PBE0-D3(BJ) on r2SCAN+rVV10 geometries run on amorphous SiOₓ with x = 1.75 (modelled as Si40O70), reaction Si-Si + NH3 → Si-NH2 + H-Si of one molecule with one Si-Si bond, at one 2.32 Å bond picked as typical, with the attacked Si bonded to 3 O and 1 Si, and the leaving Si to 2 O and 2 Si at angles of 106°, 106° and 117° to the bond (remark: not checked against measurements; the glass is a bond-switching model; other bonds change too) finished: E(pre-reaction complex) − E(empty glass) − E(free molecule) = -0.10 eV
r²SCAN run on rock-salt magnesia, (Al_{Mg} + N_{O}) complex, charge 0, atom: Al with 1 N at 1.90 Å and 5 O at 2.02 to 2.06 Å, part of the defect finished: ground-state Bader charge of Al = 2.48 e
LAK on r2SCAN geometries run on amorphous InGaZnO_x (In/Ga/Zn molar ratio 1/3/6), O atom (bonded to 2 Ga and 1 Zn; to 1 Ga and 2 Zn without the defect; 2.37 Å from the defect) at an O vacancy (charge +2; the missing O was bonded to 1 Ga and 3 Zn; nearest metals Zn at 1.7 Å, Ga at 2.3 Å, Ga at 2.6 Å, Zn at 2.8 Å and Zn at 2.8 Å) (remark: such values missed their lab check; a learned potential made the glass; includes a lasting rearrangement of the glass) finished: ¹⁷O quadrupole coupling C_Q (eQV_zz/h) = 4.67 MHz
r2SCAN on HSE06 geometries run on HfO2 in Pca21, Si on Hf's site next to interstitial O, charge +1, spin 1/2, about C1 symmetry, nucleus: O with 1 O at 1.31 Å, 1 Si at 1.81 Å and 1 Hf at 2.87 Å, part of the defect and with the most spin (remark: the electron may be partly the host's own) finished: eQV_zz/h at the ¹⁷O nucleus = 12.5 MHz, net spin within the atom's Voronoi cell = 0.505 electrons
GGA-PBEsol run on interstitial fluorine at the (114)/[11̄0] symmetric tilt boundary in WSi₂ (C11b structure), one segregated atom for every 0.82 nm² of boundary (remark: not checked against measurements; on the faces it's nearly two separate defects) finished: change in Griffith work of interfacial separation per solute atom (Rice-Wang, negative if embrittling), solute at the energetically preferred site on either fracture surface = -4.19 eV
HSE run on interstitial F atom in the vicinity of the a-HfO₂/a-InGaZn₄O₇ interface, d = 4.6 Å from interface 1 into a-HfO₂, bonding: 2 Hf (q = +1), 3 Hf (q = -1) (remark: one site in one model; includes a wider rearrangement of the stack; involves a charge at which the stack's own anions bond to each other; its depth differs with its charge; this method missed its lab check) finished: U_eff = E(q+1) + E(q−1) − 2E(q) at q = 0 = -0.39 eV
HSE06 ΔSCF run on orthorhombic Hf₀.₅Zr₀.₅O₂(100) slab supported on non-crystalline SiO₂, added N atom (bonded to 1 Zr at 1.95 Å and 2 Hf at 2.00 to 2.59 Å; 0.8 Å into the orthorhombic Hf0.5Zr0.5O2 from the interface) at an O vacancy with added N (charge -1; 0.8 Å into the orthorhombic Hf0.5Zr0.5O2 from the interface) in a stack (remark: atoms' shifts narrowly missed their lab check; one small model of the interface; the alloy is an ordered stand-in) finished: core-level N 1s binding energy (from the valence band maximum of orthorhombic Hf0.5Zr0.5O2, calibrated to one measured line) = 391.80 eV
HSE run on wurtzite AlN in P63mc, C on N's site next to C on N's site, charge -1, spin 1/2, about Cs symmetry, nucleus: N with 4 Al at 1.88 to 1.92 Å, 3.08 Å from the atom with the most spin, mean of 2 alike finished: ¹⁴N isotropic hyperfine coupling constant = 3.73 MHz, ¹⁴N anisotropic hyperfine constant b (A∥ = a + 2b) = 1.28 MHz, ¹⁴N quadrupole coupling constant e²qQ/h = -0.06 MHz, net spin within the atom's Voronoi cell = 0.023 electrons, local s-channel spin population (PAW-sphere projection) = 0.002 electrons, spin-up minus spin-down p occupation in the atom's PAW sphere = 0.016 electrons
HSE06 on r2SCAN geometries run on amorphous ternary oxide containing gallium and zinc in a mole ratio of 1 to 5, O atom (bonded to 1 Ga and 2 Zn; 3.71 Å from the defect) at interstitial H (charge +1; as a hydroxyl; nearest metals Zn at 2.4 Å, Zn at 2.5 Å, Zn at 2.6 Å, Zn at 2.8 Å and Zn at 2.8 Å) (remark: such values missed their lab check; a learned potential made the glass) finished: ¹⁷O quadrupole coupling C_Q (eQV_zz/h) = 4.46 MHz
HSE run on baddeleyite (zirconium dioxide), (C_{O} + Nb_{Zr}) complex, charge -2, spin 1/2, on the O site with 4 Zr at a mean 2.21 Å, about C1 symmetry, nucleus: O with 2 Zr at 2.05 to 2.12 Å and 1 Nb at 2.10 Å, 2.1 Å from the atom with the most spin finished: ¹⁷O isotropic hyperfine coupling constant = 3.87 MHz, ¹⁷O anisotropic hfi parameter (A∥ − a)/2 = -2.56 MHz, eQV_zz/h at the ¹⁷O nucleus = -1.55 MHz, η = 0.67, net spin within the atom's Voronoi cell = 0.035 electrons, local s-channel spin population (PAW-sphere projection) = -0.001 electrons
r²SCAN run on amorphous In-Ga oxide (In:Ga = 2:1), Ga atom (bonded to 4 O at 1.83 to 1.86 Å), defect-free, quenched sample 7 (remark: such values missed their lab check; a learned potential made the glass) finished: gallium-71 quadrupolar coupling C_Q = -20.1 MHz, quadrupole asymmetry parameter η = 0.66
r2SCAN+rVV10 run on hydroxyl-covered wurtzite-type ZnO(0001) bearing 5.6 bridge-bonded OH groups per square nanometer, C atom (bonded to O and Mo, and to O of the surface) of intact adsorbed Mo(CO)6, at a coverage of 0.92/nm² (remark: the slab has an unscreened polarization field; a bond of the surface opens) finished: C–O bond length = 1.30 angstrom, C–Mo bond length = 2.24 angstrom, C–O(surf) bond length = 1.28 angstrom, height above the topmost non-hydrogen atom of the adsorbate-free surface = 1.0 angstrom
r2SCAN+rVV10//rev-vdW-DF2 run on W(CO)₆ (g) + 4 CH₃CH₂OH (g) = W (s) + 6 CH₃CHO (g) + 2 CO₂ (g) (remark: this method missed its lab check, putting depositions too far uphill) finished: E_elec(products) − E_elec(reactants) = 1.17 eV, ΔrG at 200 °C, pi = 1 bar for every gas = -1.27 eV, ΔrG at 300 °C, pi = 1 bar for every gas = -1.70 eV, ΔrG at 400 °C, pi = 1 bar for every gas = -2.12 eV
r2SCAN on r2SCAN+rVV10 geometries run on bare (101̄0)-oriented β-Si₃N₄ surface, surface N atom (bonded to 3 Si; 2.0 Å below the adsorbate-free surface's top heavy atom; N-Si 1.75 to 1.77 Å; one of 2 alike) beside intact adsorbed SiMe3(NMe2), at a coverage of 0.76/nm² (remark: a bond of the surface opens) finished: ground-state Bader charge of N = -2.32 e, QTAIM charge of N in the presence of the core hole, including the hole's charge = -1.75 e
r2SCAN+rVV10 run on α-cristobalite SiO₂(101) surface with a coverage of 4.9 F/nm², etch step (*O)3SiF + H(g) → (*O)2SiF• + *OH (H• breaking the Si-O back bond, from the O side), cell area 1.63 nm² finished: length of the newly formed O–H bond in the product = 0.96 angstrom
r2SCAN ΔSCF on r2SCAN+rVV10 geometries run on adsorbate-free Cu(111), B atom (in BCl2; bonded to 2 Cl, and to 3 Cu of the surface) of the adsorbed product of the step BCl3 → BCl2* + Cl*, at a coverage of 1.14/nm² (remark: its lab check passed, but had no case like this; the product may have lower forms) finished: BE(B 1s) relative to the Fermi edge with single-line experimental calibration = 190.24 eV
r2SCAN+rVV10 with PBEsol's Born charges and ε∞ run on (110) superlattice composed of the perovskites BaTiO₃ and BaSnO₃, 2 and 2 cation planes in turn, stress-free, space group Pma2, pseudocubic axes a ≤ b, single domain at 0 K and fixed strain (remark: this method missed its lab check; the cell is polar, so this may be a frozen ferroelectric's response) finished: secant permittivity along the layer normal between ±1 MV/cm = 31.9, change in cross-plane polarization from 0 to 1 MV/cm = 2.73 μC cm⁻², stored energy density ∫E dP from 0 to 1 MV/cm normal to the layers = 1.37 J/cm³
r2SCAN-D4/SMD//B3LYP-D4 run on water-induced Si–O bond scission in aqueous Si(OSiH₃)(OH)₂-OH (a molecular model of SiO₂), associative mechanism in pure water, 3 extra explicit H2O, alternative to the lowest-energy path found (remark: this method missed its lab check) finished: effective activation Gibbs energy at 25 °C (maximum rise above the lowest preceding minimum, reactants included) = 71.0 kJ/mol
B2GP-PLYP-D3(BJ)//ωB97X-D3(BJ) run on gas-phase dissociation VEt4 → VEt3 + C2H5 (remark: not checked against measurements) finished: ΔE_diss(0 K) = 2.17 eV
RPBE on r2SCAN geometries run on additional tantalum atom in the amorphous Hf₄₁Si₁₁N₄₈ matrix, atom relaxed after insertion at the largest voids, unweighted mean over sites (remark: the same calculation in r2SCAN missed its lab check; a learned potential made the glass; other atoms move most in some hops; single hops understate the barrier to diffusion) finished: smallest single-jump activation barrier = 1.32 eV, E_sol at the saddle point of the easiest hop, referenced to bulk Ta = 2.29 eV
HSE06 on r2SCAN geometries run on amorphous InGaZnO_x (In/Ga/Zn molar ratio 10/1/1), O atom (bonded to 3 In; to 3 In and 1 Ga without the defect; 2.55 Å from the defect) at interstitial H (charge +1; as a hydroxyl; nearest metals Ga at 2.4 Å, In at 2.6 Å, In at 2.8 Å, In at 2.9 Å and Zn at 3.2 Å) (remark: such values missed their lab check; a learned potential made the glass; includes a lasting rearrangement of the glass) finished: ¹⁷O quadrupole coupling C_Q (eQV_zz/h) = 5.04 MHz
CCSD(T)//ωB97X-D3(BJ) run on protolytic elimination of HF from WOF₄ + HBr to form WOBrF₃ in the gas phase (remark: the same calculation in ωB97M-V missed its lab check on activation energies; its basis overbinds saddles with such heavy atoms, so the barrier is probably too low) finished: activation enthalpy ΔH‡ at 298 K for the singlet pathway from isolated reactants = 42.6 kJ/mol
r2SCAN ΔSCF run on zinc-blende gallium(III) arsenide in F4̄3m, cubic, (Ga_{As} + O_{As}) complex, charge -1, atom: O with 3 Ga at 2.01 to 2.03 Å, part of the defect (remark: such values missed their lab check; one k-point can split like atoms by about 0.3 eV) finished: O 1s BE shift referenced to the oxygen-on-arsenic defect with charge +1 = -0.41 eV, initial-state term of ΔEB(O 1s) (reference: O on the As site, defect charge +1) = -0.40 eV, final-state screening term in ΔEB(O 1s) relative to O_As(q = +1) = -0.01 eV
a mean-field microkinetic model on rev-vdW-DF2 (worse than guessing on published processes) run on thermal ALD of Ru on Ru(101̄1) using Ru(p-cymene)(CHD) and H₂O, doses: 10 Pa for 2 s then 100 Pa for 10 s, with 5 s purges, chd: 1,3-cyclohexadiene, cymene: p-cymene (remark: this model missed its lab check; the model has no sink for the precursor's carbon, so any that stays limits growth; no sign that the precursor is stable; rests on which adsorbates are assumed to crowd each other; the precursor may go on decomposing, so the real window may end far lower; the film may be impure) finished: upper temperature limit of the ALD window (scanned from 50 to 400 °C) = 400 °C